Computed values

ZrTiN2 (C2/m), (010) surface, 6.2 Å film by r2SCAN → nearest-neighbor distance averaged over all atoms 2.047 angstrom, film thickness (nucleus to nucleus) 4.691 angstrom, smallest interatomic separation 1.944 angstrom
trigonal BiF3, (0001) face, t_film = 3.6 Å by HSE06 → nearest-neighbor distance averaged over all atoms 2.219 angstrom, film thickness (nucleus to nucleus) 2.382 angstrom, smallest interatomic separation 2.131 angstrom
InGa2P3 (indium gallium phosphide) (C2), (100) face, t_film = 5.9 Å by HSE06 → nearest-neighbor distance averaged over all atoms 2.375 angstrom, film thickness (nucleus to nucleus) 4.282 angstrom, smallest interatomic separation 2.314 angstrom
Au3In3BiSb2 (P3m1), (11-20) surface, 9.3 Å film by PBEsol → nearest-neighbor distance averaged over all atoms 2.804 angstrom, film thickness (nucleus to nucleus) 7.960 angstrom, smallest interatomic separation 2.738 angstrom
TiMn2Ga3, (100) film, about 8 Å thick ({110} on the underlying tetragonal axes), with Zn for the outermost Ga by PBEsol (remark: doubtful) → nearest-neighbor distance averaged over all atoms 2.611 angstrom, vertical distance between the top and bottom atoms 5.789 angstrom, substituent–host NN distance in the slab 2.608 angstrom
NiAgCu2 intermetallic (R-3m), (11-20) face, t_film = 5.2 Å by PBEsol → nearest-neighbor distance averaged over all atoms 2.426 angstrom, film thickness (nucleus to nucleus) 4.335 angstrom, smallest interatomic separation 2.303 angstrom
BaPt2Al2 intermetallic (P4/nmm), (100) face, t_film = 11.1 Å by r2SCAN → nearest-neighbor distance averaged over all atoms 2.657 angstrom, film thickness (nucleus to nucleus) 9.432 angstrom, smallest interatomic separation 2.450 angstrom
BiSb3Te6 (P21/m), (010) face, t_film = 4.3 Å by PBEsol → nearest-neighbor distance averaged over all atoms 2.806 angstrom, film thickness (nucleus to nucleus) 2.653 angstrom, smallest interatomic separation 2.766 angstrom
Y2IrNi (Amm2), (010) surface, 7.7 Å film by r2SCAN → nearest-neighbor distance averaged over all atoms 2.619 angstrom, film thickness (nucleus to nucleus) 5.917 angstrom, smallest interatomic separation 2.379 angstrom
AsAu2PSr2 (P-6m2), (11-20) face, t_film = 4.4 Å by r2SCAN → nearest-neighbor distance averaged over all atoms 2.639 angstrom, film thickness (nucleus to nucleus) 2.501 angstrom, smallest interatomic separation 2.405 angstrom
Ta7Rh6 (R-3m), (10-11) surface, 13.3 Å film by r2SCAN → nearest-neighbor distance averaged over all atoms 2.613 angstrom, film thickness (nucleus to nucleus) 12.67 angstrom, smallest interatomic separation 2.529 angstrom
Hf2ZnN (hafnium zinc nitride), (11-20) film, around 10 Å in thickness, indices relative to the ordered structure's axes, outermost Zn exchanged for Mg by PBEsol → nearest-neighbor distance averaged over all atoms 2.328 angstrom, vertical distance between the top and bottom atoms 8.924 angstrom, substituent–host NN distance in the slab 3.103 angstrom
HfZrMoZn intermetallic (F-43m), (110) face, t_film = 4.7 Å by r2SCAN → nearest-neighbor distance averaged over all atoms 2.673 angstrom, film thickness (nucleus to nucleus) 2.437 angstrom, smallest interatomic separation 2.632 angstrom
CrPd8 intermetallic (I4/mmm), (100) face, t_film = 16.4 Å by PBEsol (remark: not the ground state) → nearest-neighbor distance averaged over all atoms 2.677 angstrom, film thickness (nucleus to nucleus) 14.89 angstrom, smallest interatomic separation 2.639 angstrom
Ag5Cu2 (R-3m), (11-20) surface, 5.6 Å film by r2SCAN → nearest-neighbor distance averaged over all atoms 2.632 angstrom, film thickness (nucleus to nucleus) 4.270 angstrom, smallest interatomic separation 2.404 angstrom
Ca4Ag2Ga (R-3m), (10-11) surface, 8.8 Å film by r2SCAN → nearest-neighbor distance averaged over all atoms 3.041 angstrom, film thickness (nucleus to nucleus) 7.674 angstrom, smallest interatomic separation 3.000 angstrom